gas-phase dissociative ionization e⁻ + cyclohexene → C6H9 (SMILES [CH]1C=CCCC1) + H⁺ + 2 e⁻; r2SCAN-D4//ωB97X-D3(BJ); minimum energy thermochemically required for the reaction at 0 K 16.85 eV
Si at the Ir/β-Si3N4 coincidence phase boundary, (111) plane of Ir against (0001) plane of β-Si3N4, most open Ir site, solute density 1/1.60 nm⁻², coincidence cell 25:3, twist 30°, ε(Si3N4) = 3.2%, 3.2%; r²SCAN (remark: not checked against measurements; an idealized interface, with no sites tried inside the Si3N4); segregation energy relative to a substitutional site in bulk Ir (negative = favorable segregation) -1.04 eV
amorphous multicomponent oxide with In, Ga and Zn cations in a mole ratio of 1:2:1, O atom (bonded to 2 In, 1 Ga and 1 Zn; to 1 In, 1 Ga and 1 Zn without the defect; 2.68 Å from the defect) at an O vacancy holding two H (charge 0; as two H on metals; the missing O was bonded to 3 In; nearest metals In at 2.1 Å, In at 2.1 Å, In at 2.1 Å, Ga at 3.2 Å and Zn at 3.7 Å); HSE06 on r2SCAN geometries (remark: such values missed their lab check; a learned potential made the glass); oxygen-17 quadrupolar coupling C_Q 1.42 MHz
HfZrO4 (P21), Ti on Zr's site, an ordered alloy; HSE06 (remark: this method missed its lab check on levels); emission linewidth at 300 K for hole capture by the -1 charge state 0.70 eV
amorphous HfO2 (6.7 F nm⁻²), ligand transfer F* + AlCl2(CH3) → Cl* + AlFCl(CH3), which hands Cl to a top Hf atom (originally bonded to 5 F and 1 O), 1.19 nm² surface cell; ωB97M-V//r2SCAN+rVV10 (remark: r2SCAN+rVV10 missed its lab check on barriers; a higher saddle may lie on the way; one patch of a glass that a learned potential made; the surface is metastable, as it has a lower form); reaction barrier with respect to the adsorbed reactant 0.51 eV; ETS relative to the separated reactants -1.67 eV; ETS − E_products(ads) 0.32 eV; overall activation energy with desorption included, taken as the largest climb from any state to a later one 2.16 eV
adsorbate-free Ir(111), Ti atom (bonded to 4 Cl, and to 2 Ir of the surface) of intact adsorbed TiCl4, surface coverage 0.98 nm⁻²; r2SCAN on r2SCAN+rVV10 geometries; ground-state QTAIM charge of Ti 1.80 e; final-state Bader charge of Ti, including the core-hole charge 1.46 e; Bader electrons gained by the adsorbate upon core-hole creation (overestimates the charge transfer) 1.16
Si-I, scandium interstitial defect, charge +2, spin 1/2, about C3v symmetry, nucleus: Si with 4 Si at 2.35 to 2.36 Å, 4.55 Å from the atom with the most spin, mean of 3 alike; r2SCAN on HSE06 geometries; Voronoi spin population of the atom 0.005 electrons
surface-fluorinated α-Al2O3(0001), 15.3 F nm⁻², reaction Al* + 3 F* + 2 THF(g) → Al vacancy + AlF3(THF)2(g) at a top Al atom (originally bonded to 3 O and 3 F), 1.37 nm² surface cell; RPBE//r2SCAN+rVV10 (remark: not checked against measurements); overall reaction energy per removed atom 1.04 eV
aqueous cleavage of the Si-O bond of Si(OH)3-OSi(OH)3 (a cluster model of SiO2) by water (helped by NH4⁺), 3 additional explicit water molecules, 1 M etchant, associative mechanism; LC-ωPBE-D3(BJ)/SMD//B3LYP-D4 (remark: this method missed its lab check; the change with temperature is unreliable); lg(k/s⁻¹) per bond from Eyring theory at 80 °C and c(etchant) = 1 mol/L -1.3
Al3O3N with an amorphous structure, one He atom; transition-state theory on rev-vdW-DF2 on r2SCAN+rVV10 geometries (remark: not checked against measurements; a learned potential made the glass; uncertain by an order of magnitude or more; a real film may be far more permeable); decadic logarithm of the gas permeability coefficient in mol/(m s Pa), low-concentration limit, 25 °C, median of 5 model cells -47.1; decadic logarithm of the gas permeability coefficient in mol/(m s Pa), low-concentration limit, 200 °C, median of 5 model cells -34.7; decadic logarithm of the gas permeability coefficient in mol/(m s Pa), low-concentration limit, 400 °C, median of 5 model cells -28.4
low-density a-InGaZnO4 (ρ = 5.24 g/cm³), H atom (neighbours Ga at 1.57 Å (which has 3 O); nearest O at 2.72 and 2.80 Å) at an O vacancy holding one H (charge -1; as H on metal; the missing O was bonded to 2 Ga and 2 Zn; nearest metals Ga at 1.8 Å, Zn at 2.5 Å, Ga at 2.9 Å, In at 3.3 Å and Zn at 3.5 Å); LAK on r2SCAN geometries (remark: such values missed their lab check, which had only other elements; a learned potential made the glass; it may ionize in a larger cell; metals trap two of the electrons, and in HSE06 such forms are almost never as stable as charge +1; includes a lasting rearrangement of the glass); nuclear quadrupole coupling constant C_Q of ²H 0.077 MHz; quadrupole asymmetry parameter η 0.03
amorphous multicomponent oxide with In, Ga and Zn cations in a mole ratio of 3:1:1, O atom (bonded to 3 In and 1 Zn; 2.89 Å from the defect) at interstitial H (charge -1; as H on metal; nearest metals Zn at 1.7 Å, In at 1.9 Å, Zn at 2.5 Å, Ga at 3.0 Å and In at 3.1 Å); r²SCAN (remark: not checked against measurements; a learned potential made the glass; usually not the lowest form at this charge; without the cell's charged background, about 0.2 eV higher per unit of positive charge; with the core hole its sign may differ); O 1s binding energy shift without final-state effects, relative to the O average in the defect-free film 0.30 eV; initial-state ΔBE(O 1s) vs. the same atom without the defect -0.06 eV
AlN(10-10), with one F on each top Al and one H on each top N, after adsorbing 4.3 HF per nm², removal of one surface atom as AlF3(g), 0.93 nm² surface cell; RPBE//r2SCAN+rVV10 (remark: not checked against measurements; a rebuilt layer, which a real surface needn't reach; an upper bound); removal energy of the most easily removed site found, with surface species providing any ligands 1.49 eV
one Li atom on an ideal, vacancy-free GaS ML membrane (freestanding), at its landing site; r2SCAN+rVV10 (remark: the spin state depends on the k-mesh); Li magnetic moment (Hirshfeld) 0.01 μ_B; total spin magnetic moment 1 μ_B
amorphous SiO2 with 4.1 OH per nm², carrying the product of O-H* + Mo(C6H6)2 → O-Mo(C6H6)(C6H6·H)*, reaction Mo(C6H6)(C6H6·H)* + H2 → MoH(C6H6)* + C6H6·H2, 1.45 nm² supercell; ωB97M-V//r2SCAN+rVV10 (remark: not checked against measurements; one patch of a glass that a learned potential made; the precursor's own reaction is doubtful; the slab has a lower form); adsorbed-product state energy with respect to the isolated reactants 0.12 eV; net reaction energy with reactants and products at infinite separation 1.43 eV; ΔE_des (gaseous product) 1.31 eV
single gas-phase pair of neutral Li and Sb atoms, lowest state found, referenced to the free atoms; scalar-relativistic Hartree-Fock (remark: not checked against measurements); energy relative to the separated atoms at R = 0.35 Å 897.1 eV; energy relative to the separated atoms at R = 0.4 Å 640.3 eV; energy relative to the separated atoms at R = 0.45 Å 473.5 eV; energy relative to the separated atoms at R = 0.5 Å 361.0 eV; energy relative to the separated atoms at R = 0.6 Å 221.4 eV; energy relative to the separated atoms at R = 0.7 Å 137.6 eV
gas-phase reaction SiI4 + NH3 → SiI3(NH2) + HI; PBE0-D3(BJ); molar enthalpy of reaction, Δ_rH_m, at 298 K 17.1 kJ mol⁻¹; reaction entropy change at 298 K, 1 bar 25 J/(mol K)
W (Im-3m, no. 229), exchange of a solute Re atom with a neighboring W vacancy, d = 2.74 Å, Δ(x, y, z) = (0.5, 0.5, 0.5) in fractional coordinates; r²SCAN (remark: not checked against measurements); activation barrier for the jump 2.03 eV
hydrogen outdiffusion at the rhodium (111) surface, the most weakly bound atom of an adsorbed layer of 14.2 H atoms/nm² (8 per cell), with the others left on the surface, from its most stable site 2.15 to 4.3 Å deep to that up to 2.15 Å deep, no tunneling; rev-vdW-DF2 + harmonic transition-state theory (remark: not checked against measurements); log₁₀[k(200 °C)/s⁻¹] 7.4; log₁₀[k(300 °C)/s⁻¹] 8.3; log₁₀[k(400 °C)/s⁻¹] 9.0
polar orthorhombic (Pca21) HfO2 with Zr on 25% of the cation sites, stress-free, one quasi-random Hf24Zr8O64 cell, uniform polarization reversal with oxygen crossing the cation planes, through Pbcm; r2SCAN+rVV10; average anion displacement during polarization switching, measured against the cations 0.691 angstrom; average dynamical charge per anion along the switching path -2.04 e
anatase (TiO2), tungsten interstitial defect; G0W0 from r2SCAN + r2SCAN relaxation energies (remark: a lower state may be missing; spin-orbit coupling matters here, and is left out; less sure for a partly filled d or f shell; an unsure finite-size correction; a charge may not be stable; the host's gap is unsure; not converged with the cell's size; not checked against measurements); transition level ε(+6/+5) measured from the VBM 2.51 eV; transition level ε(+5/+4) measured from the VBM 2.39 eV
amorphous Ga-Zn oxide (Ga:Zn = 1:5), O atom (neighbours Zn at 1.95 Å (which has 4 O), Zn at 2.02 Å (3 O), Zn at 2.05 Å (4 O), Zn at 2.08 Å (4 O); 3.32 Å from the defect) at an O vacancy (charge +1; the missing O was bonded to 4 Zn; nearest metals Zn at 1.8 Å, Zn at 2.0 Å, Zn at 2.2 Å, Zn at 2.7 Å and Zn at 3.6 Å); HSE06 on r2SCAN geometries (remark: a learned potential made the glass; this form is never the stable one in HSE06); l = 0 component of the spin population in the atom's PAW augmentation sphere 0.003 electrons; p contribution to the atom's net spin in its projector augmented-wave (PAW) sphere 0.029 electrons
gas-phase dissociative ionization e⁻ + SbPhCl2 → SbCl2⁺ + Ph + 2 e⁻; ωB97M-V//ωB97X-D3(BJ) (remark: not checked against measurements); minimum energy thermochemically required for the reaction at 0 K 11.25 eV
Al0.75Sc0.25N (wurtzite), La content 8.33% of cation sites, (0001)-oriented film at +2% biaxial strain, single Al32Sc12La4N48 special quasirandom structure; r²SCAN (remark: not checked against measurements); c-axis longitudinal acoustic velocity with piezoelectric stiffening 8.22 km/s